Compound	Space group	Method	Result
Fr2KV3F12	R-3	r2SCAN+U	unsigned on-site spin magnetic moment (V, w/ SOC) 1.51 μ_B; total spin magnetic moment with spin-orbit coupling 6.00 μB per formula unit
Cd2PaVO6	R3	r2SCAN	unsigned on-site spin magnetic moment (V, w/ SOC) 1.51 μ_B; total spin magnetic moment with spin-orbit coupling 2.00 μB per formula unit
Ra3Mn2IrO9	R-3m	r2SCAN+U	unsigned on-site spin magnetic moment (Mn, w/ SOC) 3.26 μ_B; unsigned on-site spin magnetic moment (Ir, w/ SOC) 0.84 μ_B; total spin magnetic moment with spin-orbit coupling 5.16 μB per formula unit
Tl2WF6	P21/c	r2SCAN+U	unsigned on-site spin magnetic moment (W, w/ SOC) 0.91 μ_B; total spin magnetic moment with spin-orbit coupling 1.96 μB per formula unit
PbMoBr6	C2/m	r2SCAN+U+rVV10	unsigned on-site spin magnetic moment (Mo, w/ SOC) 2.19 μ_B
VPd2Pt4	C2/m	r2SCAN	unsigned on-site spin magnetic moment (V, w/ SOC) 1.31 μ_B; total spin magnetic moment with spin-orbit coupling 1.08 μB per formula unit
LiBaPuS3	P21/m	r2SCAN+rVV10	unsigned on-site spin magnetic moment (Pu, w/ SOC) 4.53 μ_B; total spin magnetic moment with spin-orbit coupling 4.84 μB per formula unit
RbEuBi	P4/nmm	r2SCAN+rVV10	unsigned on-site spin magnetic moment (Eu, w/ SOC) 6.91 μ_B; total spin magnetic moment with spin-orbit coupling 6.98 μB per formula unit
LaVSb3	Pbcm	r2SCAN+rVV10	unsigned on-site spin magnetic moment (V, w/ SOC) 2.05 μ_B
NaTlUS3	P21/m	r2SCAN+rVV10	unsigned on-site spin magnetic moment (U, w/ SOC) 1.74 μ_B; total spin magnetic moment with spin-orbit coupling 1.88 μB per formula unit
VPd9Sn2	P4/mmm	r2SCAN	unsigned on-site spin magnetic moment (V, w/ SOC) 1.69 μ_B
BiCuIrO6	Pc	r2SCAN	unsigned on-site spin magnetic moment (Cu, w/ SOC) 0.71 μ_B; unsigned on-site spin magnetic moment (Ir, w/ SOC) 0.62 μ_B
Na2AuO2	I4/mmm	r2SCAN	unsigned on-site spin magnetic moment (Au, w/ SOC) 0.22 μ_B; unsigned on-site spin magnetic moment (O, w/ SOC) 0.31 μ_B; total spin magnetic moment with spin-orbit coupling 0.92 μB per formula unit
TaMnFeGa	F-43m	r2SCAN	unsigned on-site spin magnetic moment (Ta, w/ SOC) 0.58 μ_B; unsigned on-site spin magnetic moment (Mn, w/ SOC) 3.32 μ_B; unsigned on-site spin magnetic moment (Fe, w/ SOC) 2.55 μ_B; total spin magnetic moment with spin-orbit coupling 4.94 μB per formula unit
EuSn2O2(OH)2	P21	r2SCAN+rVV10	unsigned on-site spin magnetic moment (Eu, w/ SOC) 6.52 μ_B
C12H32O22Yb2	P-1	r2SCAN+rVV10	unsigned on-site spin magnetic moment (Yb, w/ SOC) 0.87 μ_B; total spin magnetic moment with spin-orbit coupling 0.92 μB per formula unit
Y2BiPuO8	Cmmm	r2SCAN+U	unsigned on-site spin magnetic moment (Pu, w/ SOC) 2.57 μ_B
In2PaCl6	P21/c	r2SCAN+rVV10	unsigned on-site spin magnetic moment (Pa, w/ SOC) 0.84 μ_B
Ti3Pd2Pt	P4/mmm	r2SCAN	unsigned on-site spin magnetic moment (Ti, w/ SOC) 0.61 μ_B
IrPd5	Cmmm	r2SCAN	unsigned on-site spin magnetic moment (Ir, w/ SOC) 0.22 μ_B; unsigned on-site spin magnetic moment (Pd, w/ SOC) 0.08 μ_B; total spin magnetic moment with spin-orbit coupling 0.61 μB per formula unit
RbPtNp2S4	Cmcm	r2SCAN	unsigned on-site spin magnetic moment (Pt, w/ SOC) 0.08 μ_B; unsigned on-site spin magnetic moment (Np, w/ SOC) 3.28 μ_B; total spin magnetic moment with spin-orbit coupling 7.01 μB per formula unit
Ba2ZnNpS5	Cmc21	r2SCAN+rVV10	unsigned on-site spin magnetic moment (Np, w/ SOC) 2.75 μ_B
TiVAu	P4/nmm	r2SCAN	unsigned on-site spin magnetic moment (V, w/ SOC) 1.69 μ_B
NaPbPdF6	P42nm	r2SCAN	unsigned on-site spin magnetic moment (Pd, w/ SOC) 0.63 μ_B; total spin magnetic moment with spin-orbit coupling 1.00 μB per formula unit
AgHf(BO3)2	C2/c	r2SCAN	unsigned on-site spin magnetic moment (Ag, w/ SOC) 0.39 μ_B
CuNiAuO4	Imma	r2SCAN+U	unsigned on-site spin magnetic moment (Ni, w/ SOC) 1.66 μ_B; total spin magnetic moment with spin-orbit coupling 1.96 μB per formula unit
NpPuN3	C2/m	r2SCAN	unsigned on-site spin magnetic moment (Np, w/ SOC) 1.62 μ_B; unsigned on-site spin magnetic moment (Pu, w/ SOC) 3.54 μ_B; unsigned on-site spin magnetic moment (N, w/ SOC) 0.19 μ_B; total spin magnetic moment with spin-orbit coupling 5.73 μB per formula unit
Cs3Sc3PaSe8	R-3m	r2SCAN+rVV10	unsigned on-site spin magnetic moment (Pa, w/ SOC) 0.85 μ_B
Fe2NiPt	I4/mmm	r2SCAN	unsigned on-site spin magnetic moment (Fe, w/ SOC) 3.11 μ_B; unsigned on-site spin magnetic moment (Ni, w/ SOC) 0.76 μ_B; unsigned on-site spin magnetic moment (Pt, w/ SOC) 0.39 μ_B; total spin magnetic moment with spin-orbit coupling 7.04 μB per formula unit
Y2MnHfO6	P21/c	r2SCAN+U	unsigned on-site spin magnetic moment (Mn, w/ SOC) 4.19 μ_B
thallium cobalt trichloride	Pbca	r2SCAN+U	unsigned on-site spin magnetic moment (Co, w/ SOC) 2.66 μ_B
Th2PuO6	P-3m1	r2SCAN+U	unsigned on-site spin magnetic moment (Pu, w/ SOC) 3.52 μ_B; total spin magnetic moment with spin-orbit coupling 3.86 μB per formula unit